{"compound": "Ag2AuSn", "space_group": "P3m1", "method": "PBEsol+SOC", "remark": "doubtful", "near-Fermi-level density of states (DOS, window half-width ≈ 0.4 eV) [states/eV per atom]": 0.318}
{"compound": "WC", "space_group": "Immm", "system": "Cl substituting for C, under -1.5% of biaxial strain in the (110) plane, 1 in 16", "method": "DFT (r2SCAN)", "near-Fermi-level density of states (DOS, window half-width ≈ 0.4 eV) [states/eV per atom]": 0.493}
{"compound": "ordered W0.6Mo0.4", "space_group": "Fmmm", "system": "niobium replacing tungsten (next to 2 Mo and 6 W), 16.7% Nb substitution", "method": "DFT (r2SCAN)", "near-Fermi-level density of states (DOS, window half-width ≈ 0.4 eV) [states/eV per atom]": 0.480}
{"compound": "MoAl12", "space_group": "Im-3", "method": "DFT (LDA)", "near-Fermi-level density of states (DOS, window half-width ≈ 0.4 eV) [states/eV per atom]": 0.326}
{"compound": "ordered Sn0.9Si0.1", "space_group": "R3m", "method": "DFT (r2SCAN)", "near-Fermi-level density of states (DOS, window half-width ≈ 0.4 eV) [states/eV per atom]": 0.069}
{"compound": "InSb (indium monoantimonide)", "space_group": "Cmcm", "method": "WC", "near-Fermi-level density of states (DOS, window half-width ≈ 0.4 eV) [states/eV per atom]": 0.405}
{"compound": "ordered In0.5Ga0.5Te", "space_group": "R-3m", "system": "tin replacing gallium, 1 of 7 replaced", "method": "DFT (r2SCAN)", "near-Fermi-level density of states (DOS, window half-width ≈ 0.4 eV) [states/eV per atom]": 0.409}
{"compound": "Zr2Al", "space_group": "I4/mcm", "system": "neutral aluminum vacancy, 24-atom supercell at -0.8% (001) epitaxial strain", "method": "DFT (PBEsol)", "near-Fermi-level density of states (DOS, window half-width ≈ 0.4 eV) [states/eV per atom]": 1.071}
{"compound": "NbMoSe3S", "space_group": "P3m1", "method": "PBE+rVV10L", "near-Fermi-level density of states (DOS, window half-width ≈ 0.4 eV) [states/eV per atom]": 0.415}
{"compound": "Si2CGe", "space_group": "Pmc2_1", "system": "phosphorus replacing germanium, 12.5% P substitution", "method": "DFT (r2SCAN)", "near-Fermi-level density of states (DOS, window half-width ≈ 0.4 eV) [states/eV per atom]": 0.117}
{"compound": "Si5C", "space_group": "C2/m", "method": "GFN1-xTB (tight binding)", "near-Fermi-level density of states (DOS, window half-width ≈ 0.4 eV) [states/eV per atom]": 0.138}
{"compound": "MoTaS2Se2", "space_group": "P3m1", "method": "r2SCAN+rVV10", "near-Fermi-level density of states (DOS, window half-width ≈ 0.4 eV) [states/eV per atom]": 0.338}
{"compound": "CdGeAs2 (cadmium germanium diarsenide)", "space_group": "Amm2", "system": "indium replacing germanium (site 1 of 2), 25% In substitution", "method": "PBE+D3(BJ)", "remark": "doubtful: the average over energy may be far from the value at the Fermi level itself, and can even change the other way", "near-Fermi-level density of states (DOS, window half-width ≈ 0.4 eV) [states/eV per atom]": 0.251}
{"compound": "Ag6InSn", "space_group": "P4/mmm", "system": "neutral In vacancy, 32-atom cell", "method": "DFT (r2SCAN)", "near-Fermi-level density of states (DOS, window half-width ≈ 0.4 eV) [states/eV per atom]": 0.310}
{"compound": "NbMoGe4", "space_group": "Pmc21", "system": "neutral Mo vacancy, 24-atom cell", "method": "rSCAN", "near-Fermi-level density of states (DOS, window half-width ≈ 0.4 eV) [states/eV per atom]": 0.401}
{"compound": "ordered Sn0.5Ge0.25Si0.25", "space_group": "P3m1", "system": "gallium replacing silicon (next to 1 Ge and 3 Sn), 1 of 8 replaced", "method": "DFT (PBEsol)", "near-Fermi-level density of states (DOS, window half-width ≈ 0.4 eV) [states/eV per atom]": 0.149}
{"compound": "GaBNSb", "space_group": "Pmn21", "method": "vdW-DF-cx", "near-Fermi-level density of states (DOS, window half-width ≈ 0.4 eV) [states/eV per atom]": 0.099}
{"compound": "Sr2TiMoO6", "space_group": "I4/m", "system": "aluminum replacing titanium, 1 of 4 replaced", "method": "DFT (r2SCAN)", "near-Fermi-level density of states (DOS, window half-width ≈ 0.4 eV) [states/eV per atom]": 0.327}
{"compound": "Zr2Ti2CN3", "space_group": "R3m", "system": "neutral nitrogen vacancy (next to 3 Ti and 3 Zr), 32-atom host supercell", "method": "DFT (r2SCAN)", "near-Fermi-level density of states (DOS, window half-width ≈ 0.4 eV) [states/eV per atom]": 0.336}
{"compound": "AgPdAl2", "space_group": "Fm-3m", "system": "silicon replacing aluminum, 12.5% Si substitution", "method": "revPBE", "near-Fermi-level density of states (DOS, window half-width ≈ 0.4 eV) [states/eV per atom]": 0.251}
{"compound": "L1₁-ordered PtCu", "method": "DFT (PBEsol)", "near-Fermi-level density of states (DOS, window half-width ≈ 0.4 eV) [states/eV per atom]": 0.514}
{"compound": "TiTaSi2", "space_group": "P-6m2", "system": "neutral titanium vacancy, 36-atom host supercell", "method": "DFT (r2SCAN)", "near-Fermi-level density of states (DOS, window half-width ≈ 0.4 eV) [states/eV per atom]": 0.540}
{"compound": "NbWMo2Se8", "space_group": "P3m1", "system": "aluminum replacing molybdenum (site 2 of 2), 16.7% Al substitution", "method": "PBE+D3(BJ)", "near-Fermi-level density of states (DOS, window half-width ≈ 0.4 eV) [states/eV per atom]": 0.407}
{"compound": "InAlCTe", "space_group": "R3m", "system": "neutral indium vacancy, 28-atom host supercell", "method": "vdW-DF2", "near-Fermi-level density of states (DOS, window half-width ≈ 0.4 eV) [states/eV per atom]": 0.237}
{"compound": "rock-salt ZrN", "space_group": "Fm-3m", "system": "C substituting for N, 6.25% C", "method": "DFT (r2SCAN)", "near-Fermi-level density of states (DOS, window half-width ≈ 0.4 eV) [states/eV per atom]": 0.309}
{"compound": "MnRhAs", "space_group": "P-62m", "system": "copper replacing rhodium, 16.7% Cu substitution", "method": "SCAN", "near-Fermi-level density of states (DOS, window half-width ≈ 0.4 eV) [states/eV per atom]": 0.470, "spin polarization around the Fermi energy [%]": -11.30, "total magnetization of the cell [μB]": 21, "maximum spin magnetic moment on a single atom [μB]": 3.764}
{"compound": "MoTaTe4", "space_group": "P-6m2", "method": "vdW-DF-C09", "remark": "doubtful: the average over energy may be far from the value at the Fermi level itself, and can even change the other way", "near-Fermi-level density of states (DOS, window half-width ≈ 0.4 eV) [states/eV per atom]": 0.436}
{"compound": "MoRu2Ir2Al4", "space_group": "P3m1", "system": "neutral aluminum vacancy (next to 6 Al and 4 Ir), 36-atom host supercell", "method": "rev-vdW-DF2", "remark": "doubtful: a label or description may not fit the structure that was computed", "near-Fermi-level density of states (DOS, window half-width ≈ 0.4 eV) [states/eV per atom]": 0.673}
{"compound": "Ag3Zn", "space_group": "Pm-3m", "system": "neutral Ag vacancy, 32-atom cell", "method": "DFT (PBE)", "near-Fermi-level density of states (DOS, window half-width ≈ 0.4 eV) [states/eV per atom]": 0.275}
{"compound": "A15 Nb3Al", "space_group": "Pm-3n", "method": "DFT (r2SCAN)", "near-Fermi-level density of states (DOS, window half-width ≈ 0.4 eV) [states/eV per atom]": 1.202}
{"compound": "CuSb2AlTe5", "space_group": "P3m1", "system": "neutral aluminum on the copper site, 36-atom host supercell", "method": "DFT (LDA)", "remark": "doubtful: the average over energy may be far from the value at the Fermi level itself, and can even change the other way", "near-Fermi-level density of states (DOS, window half-width ≈ 0.4 eV) [states/eV per atom]": 0.242}
{"compound": "NbMo3S8", "space_group": "Pmm2", "method": "r2SCAN+D3(BJ)", "near-Fermi-level density of states (DOS, window half-width ≈ 0.4 eV) [states/eV per atom]": 0.223}